Calculated properties

Formula	Functional	Shortest interatomic distance across the interface [Å]	Interface dipole [eV]
hexagonal WS2(0001) covered by rhombohedral As(0001), lattice match 2	r2SCAN+rVV10	3.36	0.112
hexagonal PbI2(0001) covered by body-centered cubic Mo(111)	r2SCAN+rVV10	2.98	0.236